Computed values

According to PBE0@PBE, orthorhombic GeSi2O6 in C222 (under uniaxial strain of +3% in the [010] direction) has a calculated lowest direct band-gap energy E_dir of 7.303 eV.

At the PBEsol level, rhombohedral GaAlO3 in R3 shows an energy difference ΔE with respect to the R32 arrangement having 71% dissimilar-atom pairs of -4.313 meV atom⁻¹.